| Formula | System | Theory | Remark | C_Q(¹⁷O) [MHz] |
|---|---|---|---|---|
| amorphous Ga-Zn oxide (Ga:Zn = 1:2) | O atom (bonded to 1 Ga and 3 Zn; 2.86 Å from the defect) at an O vacancy holding two H (charge 0; as two H on metals; the missing O was bonded to 1 Ga and 3 Zn; nearest metals Ga at 1.8 Å, Zn at 2.1 Å, Zn at 2.2 Å, Zn at 3.1 Å and Zn at 3.2 Å) | HSE06 on r2SCAN geometries | such values missed their lab check; a learned potential made the glass; includes a lasting rearrangement of the glass | -3.04 |
| amorphous In-Ga oxide (In:Ga = 1:1) | O atom (bonded to 2 In and 2 Ga at 1.91 to 2.32 Å), defect-free, quenched sample 8 | r2SCAN with semicore states | such values missed their lab check; a learned potential made the glass | 3.17 |